Calculated properties

We ran r²SCAN on MgPt7Sn2P2 (I4/mmm) and found that its 3p orbital population per P atom (occupied states) is 3.4 and its occupied P 3p band center relative to the Fermi level is -4.94 eV.
We ran r²SCAN on Y6PdSe5 (C2/m) and found that its calculated electronic band gap is 0.00 eV.
When NaTl2PaTe4 (P2/m, No. 10) is calculated with r2SCAN+rVV10, the electron mass 2° off the [101] direction is 4.2 m_e, the electron effective mass along the b axis is 5.0 m_e and the electron mass 7° off the [10−1] direction is 38 m_e.
When GaSe2 (P-1, No. 2) is calculated with GW (G0W0 from r2SCAN), the calculated E_g (direct) is 1.80 eV, the Z(VBM) is 0.76, the Z factor at the conduction band edge is 0.79, the calculated E_g (with SOC) is 1.77 eV and the calculated E_g^dir (with SOC) is 1.79 eV.
We ran r²SCAN on SrZnOSe (Pnma) and found that its electron effective mass along the b axis is 0.20 m_e, its c-axis electron effective mass is 0.26 m_e and its electron effective mass along [100] is 0.33 m_e.
We ran r2SCAN shifted to the HSE06 gap on K2HgO2 (I4/mmm) and found that its refractive index n (λ → ∞) is 1.81, its optical dielectric constant is 3.26, its optical constant n at 589 nm is 1.86, its zero-frequency electronic birefringence Δn(0) is 0.355, its optical anisotropy Δn (589 nm) is 0.407 and its Abbe number is 22.
When Au2InAl3 (P-4m2, No. 115) is calculated with r²SCAN, the N(E_F) with SOC is 0.27 per eV per atom.
We ran r²SCAN on Sc2Pd9Cu (P4/mmm, No. 123) and found that its NN Pd–Cu separation is 2.73 angstrom, its first-neighbor distance r(Pd–Pd) is 2.73 angstrom and its NN Sc–Pd separation is 2.78 angstrom.
We ran r²SCAN on Ba2MgPt4Sn3 (P-4m2, No. 115) and found that its 5p orbital population per Sn atom (occupied states) is 3.0 and its occupied Sn 5p band center relative to the Fermi level is -3.12 eV.
When TbSnGe (Cmcm, No. 63) is calculated with r²SCAN, the imaginary part of the interband dielectric function at 3 eV is 16 and the imaginary part of the interband dielectric function at 5 eV is 9.7.
When SrPt2GeSi (P4/nmm) is calculated with r²SCAN, the calculated E_g (with SOC) is 0.00 eV.
We ran r²SCAN on Ni3RuSi4 (Pm, No. 6) (remark: metallic, and in good metals electrons carry most of the heat) and found that its Wiedemann–Franz electronic thermal conductivity at room temperature is 29 W/(m·K), its B/G is 1.80, its P-wave velocity V_P is 7.20 km s⁻¹, its transverse sound velocity is 4.06 km s⁻¹, its average elastic wave velocity v_m is 4.52 km s⁻¹, its characteristic Debye temperature Θ is 583 K and its minimum lattice contribution to the thermal conductivity is 1.6 W/(m·K).
We ran r²SCAN on La4AuGaO (Cmcm, No. 63) and found that its V_zz(Ga) is -0.30 ×10²¹ V/m², its asymmetry parameter of the electric field gradient at Ga is 0.53, its Ga quadrupolar coupling constant C_Q (absolute value) is 1.26 MHz, its highest-frequency Ga NQR line is 0.659 MHz, its V_zz(O) is 3.57 ×10²¹ V/m² and its asymmetry parameter of the electric field gradient at O is 0.01.
We ran r2SCAN + spin-orbit coupling on C14H11ClN2O4S (P2_1, No. 4) and found that its SOC-induced valence-band spin splitting is 0.00 meV and its CB spin splitting is 0.00 meV.
We ran r2SCAN+rVV10 on Tl3Sn2TaS6 (C2/m, No. 12) and found that its formation energy relative to the convex hull is 9 meV per atom, its atomization energy per atom is 4.09 eV/atom, its ρ_calc is 6.90 g/cm3 and its E_form (SOC) is -0.651 eV/atom.
We ran r2SCAN+rVV10 on C10H8O2 (P2_1, No. 4) and found that its 2p orbital population per C atom (occupied states) is 2.7, its mean energy of the filled carbon 2p states measured from the valence band edge is -5.04 eV, its 1s orbital population per H atom (occupied states) is 0.7, its mean energy of the filled hydrogen 1s states measured from the valence band edge is -5.62 eV, its 2p orbital population per O atom (occupied states) is 4.5 and its mean energy of the filled oxygen 2p states measured from the valence band edge is -4.44 eV.
When KC4N3 (P-1, No. 2) is calculated with r2SCAN shifted to the HSE06 gap, the index of refraction at 24° to the a-axis for a wavelength of 589 nm is 1.40, the index of refraction at 589 nm for light polarized 37° from the c-axis is 1.77 and the refractive index for 589 nm light polarised at an angle of 12° to the b-axis is 1.80.
When La12AgAl3 (P4/mmm, No. 123) is calculated with r²SCAN, the formation energy per atom is -0.17 eV/atom.
When K2SrPuF8 (I-4m2) is calculated with r2SCAN shifted to the HSE06 gap, the refractive index n (λ → ∞) is 1.49, the optical dielectric constant is 2.21, the optical constant n at 589 nm is 1.50, the zero-frequency electronic birefringence Δn(0) is 0.006, the optical anisotropy Δn (589 nm) is 0.007 and the Abbe number is 74.
When Ba2Sr3Si7 (P-62m, No. 189) is calculated with r²SCAN, the CIELAB lightness L* is 68, the CIE 1976 a* coordinate is -2, the yellowness (b*) is -6 and the C*_ab is 6.
We ran r2SCAN+rVV10 on MgInSb (Pnma) and found that its In quadrupolar coupling constant C_Q (absolute value) is 28.3 MHz, its highest-frequency In NQR line is 4.67 MHz, its V_zz(Sb) is -9.77 ×10²¹ V/m², its asymmetry parameter of the electric field gradient at Sb is 0.68, its Sb quadrupolar coupling constant C_Q (absolute value) is 128 MHz and its highest-frequency Sb NQR line is 35.8 MHz.
We ran r²SCAN on Sc4Mg3Cu (P4/mmm, No. 123) and found that its V_zz(Cu) is 0.51 ×10²¹ V/m², its asymmetry parameter of the electric field gradient at Cu is 0.00, its Cu quadrupolar coupling constant C_Q (absolute value) is 2.70 MHz and its highest-frequency Cu NQR line is 1.35 MHz.
We ran r2SCAN+rVV10 on C10H12FeN6O2PdS4 (P-1, No. 2) and found that its V_zz(Fe) is 15.5 ×10²¹ V/m², its asymmetry parameter of the electric field gradient at Fe is 0.32, its V_zz(O) is -15.4 ×10²¹ V/m², its asymmetry parameter of the electric field gradient at O is 0.84, its O quadrupolar coupling constant C_Q (absolute value) is 9.56 MHz and its highest-frequency O NQR line is 2.60 MHz.
We ran r2SCAN + spin-orbit coupling on K2SrTiO4 (Pmn2_1, No. 31) and found that its SOC-induced valence-band spin splitting is 0.00 meV and its CB spin splitting is 0.00 meV.
When CsCdIBr2 (P2_1/m, No. 11) is calculated with r2SCAN+rVV10, the 5p orbital population per Cs atom (occupied states) is 6.0, the mean energy of the filled cesium 5p states measured from the valence band edge is -6.79 eV, the 4d orbital population per Cd atom (occupied states) is 10, the mean energy of the filled cadmium 4d states measured from the valence band edge is -7.28 eV, the 5p orbital population per I atom (occupied states) is 5.6 and the mean energy of the filled iodine 5p states measured from the valence band edge is -0.70 eV.
We ran r²SCAN on CaTi5O11 (Pnma, No. 62) and found that its c-axis electron effective mass is 2.0 m_e, its electron effective mass along the b axis is 7.9 m_e and its electron effective mass along [100] is 11 m_e.
We ran r²SCAN on Ca2GeSi (Amm2, No. 38) and found that its average interband ε₂ between 800 and 2500 nm is 7.1.
When NiCoS4 (P21/c) is calculated with r²SCAN, the μ_Co is 1.10 Bohr magnetons.
When PdSiTe4 (Cmc2_1, No. 36) is calculated with r2SCAN+rVV10, the CIELAB lightness L* is 80, the CIE 1976 a* coordinate is -1, the yellowness (b*) is 3 and the C*_ab is 4.
We ran r²SCAN on Hf2ZnN (R-3m, No. 166) and found that its CIELAB lightness L* is 79, its CIE 1976 a* coordinate is -2, its yellowness (b*) is 2 and its C*_ab is 3.
When Mn3Pt12Sn (P4/mmm, No. 123) is calculated with r²SCAN, the absolute value of the spin moment μ_S at the Mn site (SOC included) is 4.08 Bohr magnetons and the total spin moment (SOC included) is 13.88 μB per formula unit.
We ran r2SCAN+rVV10 on Ba2BiAs2 (Immm, No. 71) (remark: metallic, and in good metals electrons carry most of the heat) and found that its B/G is 2.30, its P-wave velocity V_P is 3.27 km s⁻¹, its transverse sound velocity is 1.72 km s⁻¹, its average elastic wave velocity v_m is 1.92 km s⁻¹, its characteristic Debye temperature Θ is 181 K and its minimum lattice contribution to the thermal conductivity is 0.37 W/(m·K).